{"compound": "(0 0 1)-oriented TiVSi₄ surface", "space_group": "C2/m, #12", "system": "21.2 Å film", "method": "DFT (LDA)", "density of states N(E) averaged over approximately EF ± 0.2 eV [states/eV per atom]": 0.432}
{"compound": "TaPd6Cu5", "space_group": "Cmmm", "system": "(010) surface, 5.9 Å film", "method": "DFT-PBEsol", "density of states N(E) averaged over approximately EF ± 0.2 eV [states/eV per atom]": 0.316}
{"compound": "(101̄0)-oriented Sc₂Pd₄ZnIn surface", "space_group": "R3̄m, #166", "system": "3.9 Å film", "method": "DFT-PBEsol", "density of states N(E) averaged over approximately EF ± 0.2 eV [states/eV per atom]": 0.597}
{"compound": "Ta3Pt4", "space_group": "I4/mmm", "system": "(110) surface, 11.9 Å film", "method": "DFT-HSE06", "density of states N(E) averaged over approximately EF ± 0.2 eV [states/eV per atom]": 0.390}
{"compound": "(112̄0)-oriented Ba₂AuSi surface", "space_group": "R3m, #160", "system": "6.7 Å film", "method": "DFT-r2SCAN", "density of states N(E) averaged over approximately EF ± 0.2 eV [states/eV per atom]": 0.509}
{"compound": "(112̄0)-oriented Mg₆Ir₂Ag surface", "space_group": "P3̄m1, #164", "system": "9.1 Å film", "method": "DFT-r2SCAN", "density of states N(E) averaged over approximately EF ± 0.2 eV [states/eV per atom]": 0.445}
{"compound": "tetragonal rutile vanadium dioxide", "method": "DFT-PBEsol", "density of states N(E) averaged over approximately EF ± 0.2 eV [states/eV per atom]": 0.502, "spin polarization P close to the Fermi level [%]": 81.84, "largest local magnetic moment (spin contribution) [μB]": 0.860}
{"compound": "(1 1 0)-oriented MgHfZrPd surface", "space_group": "P4mm, #99", "system": "9.2 Å film", "method": "DFT-r2SCAN", "density of states N(E) averaged over approximately EF ± 0.2 eV [states/eV per atom]": 0.765}
{"compound": "(0 1 0)-oriented Ti₂NbMo₃ surface", "space_group": "Amm2, #38", "system": "8.7 Å film", "method": "DFT (LDA)", "density of states N(E) averaged over approximately EF ± 0.2 eV [states/eV per atom]": 1.302}
{"compound": "(101̄0)-oriented CuIn₆Sb₂ surface", "space_group": "P6̄2m, #189", "system": "13.6 Å film", "method": "BEEF-vdW", "density of states N(E) averaged over approximately EF ± 0.2 eV [states/eV per atom]": 0.467}
{"compound": "(1 0 1)-oriented MoPt₅Cu₄ surface", "space_group": "P4/mmm, #123", "system": "5.4 Å film", "method": "DFT-HSE06", "density of states N(E) averaged over approximately EF ± 0.2 eV [states/eV per atom]": 0.460}
{"compound": "Zr4CuC2N", "space_group": "R-3m", "method": "SOGGA", "density of states N(E) averaged over approximately EF ± 0.2 eV [states/eV per atom]": 0.610}
{"compound": "Ag3CuAl2", "space_group": "P4mm", "system": "(110) surface, 10.7 Å film", "method": "DFT (LDA)", "density of states N(E) averaged over approximately EF ± 0.2 eV [states/eV per atom]": 0.317}
{"compound": "FePd₂Cu", "system": "(100)-oriented slab, about 8 Å thick ({110} on the underlying tetragonal axes), with Ag for the outermost Cu", "method": "DFT-PBEsol", "density of states N(E) averaged over approximately EF ± 0.2 eV [states/eV per atom]": 0.802, "spin polarization P close to the Fermi level [%]": -61.72, "largest local magnetic moment (spin contribution) [μB]": 3.266}
{"compound": "NbPd4", "space_group": "I4/m", "system": "(100) surface, 6.2 Å film", "method": "DFT-PBEsol", "density of states N(E) averaged over approximately EF ± 0.2 eV [states/eV per atom]": 0.904}
{"compound": "(1 0 0)-oriented Mg₃Au₂Zn₂ surface", "space_group": "Cmmm, #65", "system": "10.1 Å film", "method": "DFT (LDA)", "remark": "doubtful", "density of states N(E) averaged over approximately EF ± 0.2 eV [states/eV per atom]": 0.330}
{"compound": "(1 0 0)-oriented LaPt₂Zn₂ surface", "space_group": "I4/mmm, #139", "system": "6.0 Å film", "method": "HISS", "remark": "doubtful", "density of states N(E) averaged over approximately EF ± 0.2 eV [states/eV per atom]": 0.242}
{"compound": "(1 0 0)-oriented Ti₆C₂N surface", "space_group": "P4₂/mnm, #136", "system": "9.9 Å film", "method": "MS-PBEl", "density of states N(E) averaged over approximately EF ± 0.2 eV [states/eV per atom]": 0.619}
{"compound": "(1 1 0)-oriented La₂CoAg surface", "space_group": "P2₁/m, #11", "system": "10.3 Å film", "method": "DFT-HSE06", "density of states N(E) averaged over approximately EF ± 0.2 eV [states/eV per atom]": 0.551}
{"compound": "Sc5Zn4Al", "space_group": "P4/mmm", "method": "vdW-DF3-opt2", "density of states N(E) averaged over approximately EF ± 0.2 eV [states/eV per atom]": 0.861}
{"compound": "MgSc₃Pd₂", "space_group": "P4/mmm, #123", "method": "SCAN+rVV10", "density of states N(E) averaged over approximately EF ± 0.2 eV [states/eV per atom]": 0.665}
{"compound": "CoPdGe₂Si₂", "space_group": "R3m, #160", "method": "r2SCAN+rVV10", "density of states N(E) averaged over approximately EF ± 0.2 eV [states/eV per atom]": 0.211}
{"compound": "ScAg₂Zn", "space_group": "P4mm, #99", "method": "DFT-r2SCAN", "density of states N(E) averaged over approximately EF ± 0.2 eV [states/eV per atom]": 0.578, "mean Fermi speed [10⁵ m/s]": 4.353}
{"compound": "Cu₂Al", "system": "(101̄0)-oriented slab, about 11 Å thick ({211} on the underlying cubic axes), with Pt for the outermost Al", "method": "DFT-r2SCAN", "density of states N(E) averaged over approximately EF ± 0.2 eV [states/eV per atom]": 0.328}